Relaxed structures from a DFT study of these cases:
- an As vacancy with added H near the interface of Al2O3 on Ga-terminated GaAs(001)
- an As vacancy near the interface of Al2O3 on Ga-terminated GaAs(001)

They can include metastable forms and reference structures, such as a clean host or a free molecule. Learned potentials proposed many of the starting structures, and made any amorphous part.

A periodic cell (Al56As47Ga56H2O95, charge -1), relaxed in HSE06:
256
Lattice="11.3358 0 0 0 11.3358 0 -0.0466 0.1965 31.2178" pbc="T T T"
Ga 8.637 8.718 0.167
Ga 2.565 8.841 0.227
Ga 8.169 2.761 0.262
Ga 0.104 11.292 0.302
Ga 5.265 0.5 0.436
Ga 5.71 5.439 0.356
Ga 2.938 3.03 0.837
As 9.792 4.329 1.397
As 6.997 7.28 1.429
As 1.245 7.179 1.474
As 4.079 10.114 1.671
As 9.871 10.094 1.733
As 1.339 1.495 1.78
As 6.938 1.488 1.86
As 4.361 4.448 2.068
Ga 8.416 5.795 2.91
Ga 11.207 3.021 3.005
Ga 5.58 8.653 2.979
Ga 2.667 5.896 3.075
Ga 11.276 8.575 3.055
Ga 2.744 0.13 3.217
Ga 8.424 0.082 3.197
Ga 5.708 2.966 3.391
As 9.81 7.178 4.435
As 9.821 1.617 4.49
As 1.293 4.406 4.467
As 4.139 7.3 4.457
As 1.299 10.024 4.53
As 6.955 10.004 4.516
As 4.159 1.546 4.62
As 7.122 4.49 4.576
Ga 11.225 0.158 5.912
Ga 11.23 5.814 5.923
Ga 5.565 5.869 5.902
Ga 8.406 8.597 5.911
Ga 5.575 0.115 5.999
Ga 2.706 3.005 5.959
Ga 8.466 3.018 5.99
Ga 2.752 8.672 5.961
As 7.012 1.577 7.341
As 4.156 4.441 7.315
As 1.318 7.245 7.337
As 9.811 10.061 7.305
As 1.287 1.568 7.353
As 9.849 4.428 7.399
As 6.966 7.252 7.361
As 4.128 10.078 7.407
Ga 5.569 3.005 8.745
Ga 8.416 0.141 8.764
Ga 2.675 0.154 8.825
Ga 11.226 2.978 8.813
Ga 8.395 5.848 8.798
Ga 2.756 5.854 8.771
Ga 5.568 8.679 8.818
Ga 11.241 8.68 8.774
As 4.142 1.588 10.143
As 1.32 4.429 10.146
As 9.811 1.536 10.215
As 6.98 4.413 10.173
As 4.123 7.293 10.216
As 9.811 7.296 10.193
As 7.009 10.098 10.191
As 1.245 10.088 10.275
Ga 2.698 2.981 11.549
Ga 5.54 0.164 11.581
Ga 8.367 2.959 11.6
Ga 5.618 5.907 11.589
Ga 11.249 5.856 11.57
Ga 2.724 8.713 11.716
Ga 8.404 8.698 11.679
Ga 11.143 0.147 11.778
As 4.066 4.498 12.849
As 9.896 4.352 12.927
As 6.905 1.602 13.011
As 6.976 7.317 13.046
As 1.359 1.579 13.054
As 1.222 7.261 13.091
As 4.274 10.052 13.053
As 9.629 10.155 13.289
Ga 8.503 5.841 14.222
Ga 5.38 3.081 14.268
Ga 2.924 0.212 14.407
Ga 2.734 5.803 14.407
Ga -0.021 3.047 14.462
Ga 11.191 8.73 14.587
Ga 8.011 0.236 14.81
Ga 6.027 9.079 14.78
As 6.937 4.499 15.484
As 4.253 7.241 15.592
As 1.586 10.03 15.807
As 9.896 1.672 15.871
As 4.153 1.757 15.916
As 9.825 7.02 15.933
As 1.456 4.341 15.963
Ga 6.298 0.676 16.631
Ga 8.302 3.218 16.93
Ga 0.184 0.241 17.015
Ga 5.507 5.757 17.006
Ga 2.868 8.275 17.222
Ga 0.236 5.918 17.365
Ga 2.424 2.725 17.625
O 5.367 10.94 17.729
O 7.188 2.006 17.84
Ga 8.45 6.599 17.898
H 4.814 4.701 17.979
O 1.136 7.556 17.983
O 6.593 6.914 18.087
O 8.739 4.616 18.169
O 1.328 1.247 18.253
O 11.081 10.431 18.425
O 4.15 8.348 18.678
O 0.011 4.771 18.904
Al 0.395 8.875 18.945
O 2.756 3.795 19.17
O 9.52 7.373 19.155
Al 5.577 10.803 19.371
Al 5.889 7.822 19.535
O 1.892 9.838 19.468
Al 7.265 2.175 19.584
Al 9.751 4.156 19.57
Al 1.028 11.412 19.62
O 6.56 9.443 19.883
O 9.033 2.439 20.017
O 6.425 3.666 20.023
Al 4.461 3.808 20.03
O 6.772 0.568 20.145
Al 3.302 8.99 20.096
Al 1.242 4.376 20.25
O 4.92 5.504 20.543
O 7.168 6.956 20.567
O 4.216 10.614 20.562
O 4.34 2.239 20.735
O 0.291 2.943 20.729
O 2.304 7.487 20.669
Al 8.832 7.59 20.744
O 11.273 8.613 20.676
O 10.878 11.404 20.743
Al 6.908 5.209 20.837
O 8.873 4.982 20.898
O 1.964 0.728 21.117
O 4.656 8.076 21.061
Al 7.481 10.515 21.106
Al 9.809 1.395 21.229
Al 3.597 6.441 21.249
O 8.798 9.335 21.166
O 0.164 5.54 21.347
Al 3.718 0.805 21.372
Al 0.728 7.215 21.437
O 2.595 4.896 21.471
Al 10.405 9.896 21.581
Al 1.019 1.948 21.957
O 8.569 0.393 22.05
Al 9.947 5.299 22.337
O 9.7 7.131 22.282
Al 5.199 9.035 22.461
O 6.719 5.115 22.611
O 6.484 10.282 22.633
O 10.768 1.659 22.76
O 4.07 0.609 23.148
O 2.032 2.834 23.067
O 3.643 6.654 23.057
O 1.025 7.594 23.141
O 6.69 2.036 23.21
Al 2.789 4.472 23.2
O 6.197 7.759 23.227
O 9.053 3.745 23.257
O 10.805 9.762 23.295
Al 5.398 6.086 23.438
Al 7.28 3.697 23.494
O 3.715 9.304 23.459
Al 7.702 0.291 23.65
O 4.491 4.397 23.635
Al 10.636 7.479 23.856
Al 2.605 7.869 23.937
Al 9.848 2.386 24.048
O 10.681 5.681 23.994
Al 5.305 1.454 24.096
Al 7.319 8.665 24.234
O 1.564 0.638 24.269
Al 3.096 10.853 24.283
O 8.325 10.098 24.441
Al 0.426 10.65 24.453
Al 1.495 2.601 24.748
O 8.737 1.307 24.825
O 1.885 4.516 24.804
O 8.811 7.72 24.792
O 1.817 9.586 24.929
O 6.425 0.376 25.103
O 11.104 2.989 25.097
O 6.824 4.098 25.142
O 5.351 6.174 25.177
O 4.624 2.499 25.324
Al 5.014 4.316 25.361
Al 10.961 4.753 25.423
Al 9.559 9.358 25.501
O 2.338 7.141 25.641
O 11.039 8.137 25.568
O 6.185 8.892 25.663
O 10.682 10.743 25.843
O 3.998 11.317 25.78
O 9.405 5.116 26.321
Al 1.332 8.465 26.254
Al 5.642 10.477 26.314
Al 7.758 1.108 26.367
O 2.019 2.215 26.423
Al 2.253 5.444 26.42
Al 5.892 7.273 26.383
Al 3.7 1.634 26.496
O 3.828 4.654 26.618
Al 8.988 7.061 26.556
Al 7.617 4.531 26.704
O 0.529 5.161 26.887
O 7.37 6.477 26.881
O 7.917 2.727 27.011
O 8.92 8.917 27.095
O 6.653 11.461 27.546
O 4.648 7.215 27.606
Al 10.521 11.055 27.574
O 6.05 4.495 27.748
O 2.072 9.065 27.749
O 9.04 0.631 27.793
Al 0.826 2.278 27.798
O 4.781 9.827 27.79
O 9.93 6.9 28.05
O 0.664 0.548 28.068
O 4.35 1.637 28.111
O 10.634 3.106 28.056
Al 10.353 5.137 28.107
Al 4.449 5.488 28.146
Al 8.971 2.618 28.421
O 2.651 5.639 28.412
Al 3.713 8.516 28.361
O 11.009 9.682 28.539
O 8.553 4.477 28.709
Al 4.815 11.294 28.724
Al 9.652 8.546 28.789
Al 1.417 10.369 28.934
O 1.898 2.909 29.053
Al 7.679 11.435 29.175
Al 6.855 4.783 29.272
O 3.02 11.321 29.27
Al 3.159 1.751 29.454
Al 1.698 4.714 29.544
O 0.018 5.295 29.631
O 5.372 5.741 29.74
O 8.397 9.827 29.694
O 8.242 1.836 29.867
O 3.471 8.471 30.038
O 5.996 11.438 30.028
H 10.716 0.95 30.364
O 9.771 7.745 30.492
O 1.177 10.186 30.712
O 6.937 4.279 30.939
O 3.99 2.03 30.957
O 2.244 4.617 31.131
Ga 10.829 6.284 31.159

A periodic cell (Al56As47Ga56H2O95, charge -1), relaxed in HSE06:
256
Lattice="11.3358 0 0 0 11.3358 0 -0.0466 0.1965 31.2178" pbc="T T T"
Ga 8.634 8.727 0.152
Ga 2.585 8.852 0.193
Ga 8.154 2.78 0.293
Ga 0.108 11.292 0.284
Ga 5.246 0.518 0.414
Ga 5.683 5.479 0.389
Ga 2.923 3.043 0.809
As 9.788 4.348 1.395
As 6.996 7.301 1.446
As 1.248 7.199 1.462
As 4.07 10.127 1.662
As 9.867 10.1 1.723
As 1.325 1.506 1.765
As 6.914 1.486 1.865
As 4.332 4.446 2.074
Ga 8.403 5.798 2.912
Ga 11.187 3.021 2.998
Ga 11.262 8.576 3.046
Ga 5.561 8.664 2.98
Ga 2.641 5.893 3.073
Ga 2.722 0.131 3.204
Ga 8.406 0.078 3.188
Ga 5.681 2.959 3.394
As 9.794 7.177 4.434
As 9.798 1.613 4.488
As 1.266 4.401 4.467
As 4.113 7.297 4.454
As 1.279 10.022 4.525
As 6.936 10.006 4.517
As 4.133 1.534 4.622
As 7.099 4.486 4.575
Ga 11.197 0.147 5.909
Ga 11.196 5.799 5.923
Ga 5.531 5.855 5.899
Ga 8.372 8.584 5.904
Ga 5.55 0.103 6.003
Ga 2.672 2.988 5.952
Ga 8.433 3.006 5.991
Ga 2.717 8.657 5.958
As 4.116 4.421 7.313
As 1.276 7.229 7.338
As 9.767 10.05 7.296
As 1.261 1.549 7.355
As 6.969 1.575 7.352
As 9.818 4.41 7.407
As 6.935 7.233 7.358
As 4.109 10.045 7.405
Ga 2.662 0.125 8.809
Ga 8.373 0.127 8.759
Ga 11.192 2.949 8.816
Ga 5.515 2.994 8.765
Ga 2.701 5.816 8.764
Ga 8.35 5.822 8.797
Ga 5.527 8.632 8.829
Ga 11.175 8.654 8.762
As 9.762 1.518 10.212
As 4.104 1.552 10.165
As 1.281 4.396 10.163
As 6.926 4.41 10.192
As 4.083 7.218 10.223
As 9.752 7.266 10.204
As 1.207 10.058 10.223
As 6.962 10.074 10.186
Ga 5.532 0.143 11.606
Ga 2.656 2.945 11.575
Ga 8.302 2.933 11.6
Ga 11.181 5.808 11.576
Ga 2.623 8.626 11.642
Ga 11.129 0.114 11.725
Ga 5.535 5.835 11.662
Ga 8.35 8.692 11.678
As 9.784 4.344 12.939
As 4.097 4.316 12.958
As 4.083 10.057 12.953
As 1.251 1.584 13.051
As 6.907 1.562 13.055
As 1.202 7.172 13.078
As 6.898 7.326 13.08
As 9.661 10.114 13.212
Ga 8.373 5.787 14.282
Ga 2.809 0.236 14.402
Ga 2.671 5.641 14.38
Ga 5.365 2.868 14.489
Ga 11.18 3.022 14.491
Ga 11.152 8.66 14.53
Ga 5.46 8.784 14.588
Ga 8.184 0.227 14.742
As 6.87 4.45 15.612
As 4.056 7.075 15.704
As 1.455 10.031 15.729
As 9.816 6.948 15.867
As 9.77 1.71 15.974
As 1.413 4.234 15.96
Ga 6.295 10.612 16.043
As 4.24 1.34 16.064
Ga 0.04 0.186 16.99
Ga 5.544 5.802 17.137
Ga 8.16 3.222 17.19
Ga 2.655 8.346 17.162
Ga 0.279 5.931 17.311
Ga 2.451 2.58 17.584
O 0.987 7.643 17.839
O 6.242 10.31 17.788
Ga 8.625 6.565 17.939
O 6.996 2.204 18.087
O 6.759 6.941 18.117
O 1.232 1.184 18.185
O 8.89 4.628 18.345
H 4.866 4.884 18.264
O 10.92 10.418 18.418
O 3.886 8.53 18.521
Al 0.072 8.764 18.918
O 2.786 3.754 19.046
O 0.081 5.072 18.972
O 9.751 7.645 19.017
Al 5.762 10.702 19.323
O 1.639 9.809 19.562
Al 0.885 11.408 19.575
Al 10.049 4.008 19.683
Al 6.212 7.55 19.726
Al 7.107 2.231 19.782
Al 3.269 9.39 19.858
O 8.937 2.412 20.135
Al 4.369 3.845 20.092
Al 1.444 4.719 20.15
O 4.172 10.91 20.131
O 6.837 0.455 20.24
O 6.393 3.874 20.255
O 0.256 3.12 20.424
O 1.915 6.697 20.365
O 6.244 9.256 20.386
O 5.144 6.381 20.523
O 7.681 6.881 20.511
O 4.534 2.224 20.625
Al 9.235 7.708 20.717
O 11.179 8.552 20.761
O 10.816 11.411 20.77
Al 7.39 5.179 20.937
O 1.912 0.9 20.975
O 9.181 4.844 21.025
Al 3.514 6.673 21.093
Al 3.677 0.903 21.226
O 3.175 4.734 21.224
Al 9.682 1.332 21.269
O 3.768 8.503 21.284
O 8.812 9.348 21.269
Al 7.445 10.475 21.313
Al 0.625 7.063 21.536
Al 0.961 2.19 21.733
Al 10.44 9.937 21.67
O 0.454 5.268 21.753
O 8.553 0.359 22.193
O 9.998 7.041 22.239
Al 5.066 9.088 22.378
Al 10.126 5.187 22.515
O 10.748 1.859 22.625
O 6.91 5.207 22.638
O 6.453 10.253 22.823
O 2.014 2.972 22.896
O 4.071 0.583 23.016
O 3.514 6.549 22.959
O 6.133 7.798 23.028
Al 2.921 4.577 23.052
O 1.073 7.684 23.146
O 6.718 2.081 23.215
Al 5.434 6.115 23.249
O 9.079 3.825 23.439
O 10.82 9.851 23.366
O 4.645 4.403 23.459
Al 7.292 3.747 23.558
O 3.794 9.289 23.685
Al 7.717 0.401 23.776
Al 10.705 7.525 23.925
Al 2.665 7.847 23.932
Al 5.268 1.482 24.017
Al 9.911 2.421 24.063
Al 7.233 8.826 24.077
O 1.601 0.73 24.24
O 10.731 5.751 24.153
Al 3.102 10.875 24.287
O 8.304 10.194 24.5
Al 0.454 10.756 24.513
Al 1.61 2.699 24.645
O 2.129 4.526 24.738
O 8.832 7.816 24.691
O 8.781 1.399 24.891
O 11.2 3.041 25.05
O 5.292 6.249 25.006
O 1.801 9.704 25.005
O 6.421 0.501 25.135
O 4.502 2.562 25.171
O 6.758 4.11 25.183
Al 4.959 4.384 25.228
Al 10.893 4.739 25.521
Al 9.551 9.421 25.479
O 2.35 7.176 25.633
O 11.047 8.199 25.607
O 6.162 8.942 25.567
O 4.029 11.398 25.736
O 10.656 10.826 25.857
Al 5.857 7.311 26.246
Al 1.356 8.512 26.255
Al 5.644 10.519 26.271
Al 7.761 1.179 26.426
Al 3.703 1.707 26.448
O 2.031 2.284 26.384
O 9.372 5.102 26.388
Al 2.314 5.453 26.379
Al 8.958 7.129 26.508
O 3.927 4.714 26.609
Al 7.564 4.574 26.709
O 7.339 6.507 26.737
O 0.586 5.144 26.877
O 7.906 2.792 27.078
O 8.899 8.946 27.068
O 4.687 7.259 27.551
Al 10.524 11.12 27.586
O 6.649 11.493 27.554
Al 0.842 2.337 27.749
O 4.782 9.871 27.741
O 9.032 0.676 27.825
O 6.107 4.562 27.836
O 2.086 9.084 27.764
O 10.636 3.14 28.047
O 9.897 6.933 28.016
O 0.679 0.602 28.053
O 4.369 1.692 28.061
Al 10.327 5.177 28.147
Al 4.516 5.547 28.151
Al 3.745 8.547 28.338
O 2.71 5.667 28.396
Al 8.978 2.678 28.477
O 11.004 9.729 28.525
Al 4.845 11.344 28.671
O 8.609 4.522 28.843
Al 9.647 8.583 28.761
Al 1.436 10.414 28.908
O 1.912 2.953 29.019
O 3.043 11.365 29.227
Al 7.683 11.467 29.188
Al 3.175 1.794 29.407
Al 6.898 4.848 29.352
Al 1.727 4.755 29.51
O 0.049 5.359 29.615
O 8.393 9.849 29.688
O 5.416 5.842 29.773
O 8.245 1.863 29.903
O 3.523 8.493 30.022
O 5.99 11.472 30.014
H 10.708 0.938 30.345
O 9.77 7.764 30.471
O 1.204 10.209 30.686
O 3.981 2.054 30.931
O 6.899 4.292 31
O 2.247 4.64 31.109
Ga 10.839 6.313 31.153

A periodic cell (Al56As47Ga56H2O95, charge +2, net moment 1 μB), relaxed in HSE06:
256
Lattice="11.3358 0 0 0 11.3358 0 -0.0466 0.1965 31.2178" pbc="T T T"
Ga 8.638 8.718 0.166
Ga 2.577 8.841 0.232
Ga 8.175 2.756 0.267
Ga 0.107 11.287 0.302
Ga 5.267 0.502 0.425
Ga 5.707 5.443 0.374
Ga 2.943 3.027 0.83
As 9.797 4.329 1.403
As 7 7.285 1.437
As 1.25 7.178 1.477
As 4.086 10.119 1.677
As 9.873 10.092 1.737
As 1.341 1.494 1.78
As 6.938 1.484 1.863
As 4.358 4.443 2.077
Ga 8.417 5.796 2.893
Ga 11.21 3.021 2.991
Ga 11.278 8.572 3.04
Ga 5.582 8.655 2.969
Ga 2.665 5.891 3.062
Ga 2.747 0.131 3.205
Ga 8.427 0.083 3.185
Ga 5.712 2.962 3.381
As 9.81 7.178 4.431
As 9.824 1.617 4.489
As 1.292 4.404 4.467
As 4.137 7.296 4.453
As 1.301 10.023 4.523
As 6.96 10.006 4.515
As 4.16 1.546 4.617
As 7.124 4.491 4.57
Ga 11.232 0.158 5.885
Ga 2.704 3.001 5.933
Ga 11.226 5.811 5.897
Ga 5.562 5.863 5.873
Ga 8.41 8.597 5.886
Ga 2.748 8.667 5.934
Ga 5.581 0.115 5.972
Ga 8.468 3.024 5.966
As 1.29 1.564 7.348
As 7.01 1.585 7.33
As 4.152 4.436 7.305
As 1.31 7.242 7.327
As 6.964 7.248 7.345
As 9.817 10.061 7.295
As 9.849 4.43 7.395
As 4.131 10.075 7.386
Ga 8.432 0.16 8.715
Ga 5.556 2.999 8.711
Ga 2.739 5.836 8.73
Ga 11.232 8.672 8.74
Ga 2.693 0.151 8.782
Ga 11.229 2.978 8.78
Ga 8.398 5.859 8.76
Ga 5.56 8.669 8.765
As 4.141 1.58 10.146
As 1.318 4.42 10.14
As 6.977 4.413 10.147
As 7.014 10.1 10.139
As 9.815 1.54 10.206
As 4.112 7.285 10.183
As 9.803 7.297 10.194
As 1.251 10.088 10.244
Ga 5.608 0.178 11.515
Ga 2.688 2.97 11.531
Ga 11.246 5.848 11.536
Ga 5.569 5.86 11.516
Ga 8.385 2.984 11.556
Ga 2.658 8.649 11.641
Ga 8.425 8.773 11.614
Ga 11.175 0.156 11.723
As 9.877 4.369 12.915
As 4.062 4.479 12.851
As 6.879 1.654 12.999
As 7.054 7.259 12.958
As 4.178 10.143 12.967
As 1.349 1.576 13.059
As 1.2 7.242 13.09
As 9.672 10.163 13.255
Ga 5.283 8.37 14.143
Ga 5.388 3.115 14.298
Ga 8.535 5.816 14.294
Ga 11.277 3.045 14.428
Ga 2.661 5.727 14.37
Ga 2.867 0.232 14.47
Ga 8.248 0.425 14.626
Ga 11.176 8.702 14.59
As 6.948 4.51 15.523
As 4.078 7.113 15.777
As 1.538 10.032 15.805
As 4.111 1.803 15.924
As 9.872 1.728 15.959
As 1.408 4.305 15.955
As 9.814 7.034 15.959
Ga 6.232 0.808 16.715
Ga 0.112 0.188 17.037
Ga 8.284 3.291 17.053
Ga 5.573 5.731 17.097
Ga 2.73 8.409 17.332
Ga 0.248 5.941 17.361
O 5.503 10.823 17.636
Ga 2.357 2.71 17.665
O 7.124 2.061 17.881
H 4.789 4.654 17.92
Ga 8.519 6.605 18.004
O 1.054 7.59 17.964
O 6.649 6.885 18.132
O 1.256 1.224 18.227
O 8.849 4.612 18.277
O 10.953 10.398 18.406
O 4.042 8.411 18.664
O 0.077 4.884 18.906
Al 0.139 8.794 18.973
O 2.729 3.831 19.11
O 9.674 7.528 19.133
Al 5.566 10.66 19.314
O 1.77 9.798 19.437
Al 0.975 11.379 19.622
Al 7.175 2.162 19.663
Al 9.955 4.001 19.658
Al 5.904 7.604 19.71
O 6.528 9.321 19.915
O 8.982 2.371 20.011
O 6.733 0.49 20.094
O 6.459 3.726 20.112
Al 3.231 9.042 20.1
Al 4.355 3.972 20.16
Al 1.315 4.465 20.214
O 4.928 5.786 20.287
O 4.138 10.677 20.432
O 0.208 3.064 20.587
O 7.383 6.871 20.561
O 4.345 2.314 20.687
O 2.267 7.512 20.697
O 10.841 11.402 20.738
Al 8.989 7.637 20.778
O 11.226 8.639 20.761
O 9.075 4.892 20.945
Al 7.23 5.13 20.892
O 1.923 0.829 21.024
O 4.618 8.15 21.102
Al 7.422 10.46 21.118
Al 9.703 1.323 21.232
Al 3.619 6.533 21.227
O 8.786 9.33 21.227
Al 3.698 0.866 21.306
O 2.855 4.815 21.343
O 0.358 5.523 21.446
Al 0.719 7.262 21.525
Al 10.376 9.943 21.668
Al 0.94 2.039 21.85
O 8.52 0.338 22.061
O 9.835 7.089 22.289
Al 10.078 5.256 22.41
Al 5.194 9.032 22.535
O 6.77 5.113 22.598
O 6.429 10.303 22.631
O 10.709 1.744 22.664
O 1.95 2.915 22.968
O 3.624 6.612 23.042
O 4.047 0.615 23.088
O 6.689 2.036 23.205
Al 2.847 4.492 23.17
O 1.041 7.637 23.209
O 6.227 7.739 23.213
O 9.055 3.777 23.33
O 10.815 9.836 23.347
Al 5.432 6.066 23.434
Al 7.277 3.688 23.535
O 3.714 9.288 23.506
O 4.555 4.383 23.58
Al 7.68 0.257 23.676
Al 10.675 7.452 23.942
O 10.758 5.662 24.049
Al 2.629 7.852 23.986
Al 5.29 1.437 24.073
Al 9.845 2.381 24.052
O 1.569 0.678 24.246
Al 7.344 8.601 24.282
Al 3.09 10.869 24.28
O 8.317 10.057 24.44
Al 0.446 10.688 24.516
Al 1.528 2.627 24.709
O 8.743 1.283 24.817
O 2.002 4.494 24.788
O 8.856 7.684 24.794
O 1.829 9.632 24.986
O 6.422 0.372 25.094
O 11.126 2.981 25.068
O 6.798 4.103 25.163
O 5.317 6.181 25.162
O 4.585 2.5 25.275
Al 4.992 4.308 25.348
Al 10.911 4.711 25.48
Al 9.577 9.368 25.522
O 11.061 8.162 25.604
O 2.35 7.143 25.667
O 6.178 8.87 25.659
O 4.014 11.332 25.753
O 10.67 10.77 25.876
O 9.385 5.105 26.347
Al 1.355 8.479 26.291
Al 5.643 10.47 26.311
Al 7.765 1.105 26.378
O 2.015 2.221 26.407
Al 2.271 5.425 26.433
Al 5.867 7.259 26.392
Al 3.695 1.642 26.486
O 3.853 4.641 26.64
Al 8.975 7.055 26.585
Al 7.597 4.524 26.728
O 0.543 5.128 26.884
O 7.353 6.468 26.862
O 7.926 2.726 27.009
O 8.91 8.897 27.095
O 6.662 11.45 27.538
O 4.647 7.204 27.627
Al 10.531 11.077 27.608
O 9.04 0.638 27.814
Al 0.838 2.289 27.793
O 6.061 4.488 27.787
O 2.082 9.059 27.791
O 4.776 9.826 27.78
O 0.68 0.558 28.086
O 4.35 1.628 28.097
O 10.636 3.105 28.053
Al 10.347 5.125 28.14
O 9.929 6.89 28.065
Al 4.458 5.476 28.174
Al 8.973 2.613 28.431
O 2.655 5.631 28.416
Al 3.727 8.511 28.388
O 11.01 9.688 28.547
O 8.561 4.47 28.738
Al 4.813 11.289 28.721
Al 9.657 8.545 28.797
Al 1.427 10.375 28.949
O 1.907 2.913 29.055
Al 7.679 11.432 29.18
Al 6.864 4.78 29.307
O 3.031 11.32 29.288
Al 3.167 1.752 29.449
Al 1.705 4.711 29.553
O 0.024 5.292 29.645
O 8.4 9.823 29.7
O 5.376 5.74 29.766
O 8.241 1.838 29.881
O 5.996 11.438 30.024
O 3.512 8.468 30.068
H 10.71 0.944 30.371
O 9.777 7.745 30.504
O 1.184 10.181 30.725
O 3.996 2.035 30.956
O 6.946 4.288 30.977
O 2.244 4.622 31.146
Ga 10.835 6.286 31.163
